Computed values

When Ru self-diffusion in bulk Ru is calculated with rev-vdW-DF2 (remark: the same calculation in r2SCAN missed its lab check), the formation energy of the Ru vacancy is 2.95 eV and the formation energy of the Ru self-interstitial is 8.62 eV.